Computed values

Calculations on MnFeNi6 (space group P4/mmm) (+1% uniaxial strain along [001]) with SevenNet-0 (machine-learned potential) yield an energy relative to the unstrained cell of 0.410 meV/atom and a uniaxial stress, positive in tension of 1.216 GPa.